First-principles data

[r2SCAN+rVV10] paraelectric antimony sulfoiodide: G-modulus = 12.2 GPa, Young modulus = 30.8 GPa, Poisson ratio (ν) = 0.26, density = 5.17 g/cm^3, bulk modulus B = 20.1 GPa, A_U = 1.5; vs observed: density 5.33 g/cm³ (308 K, X-ray)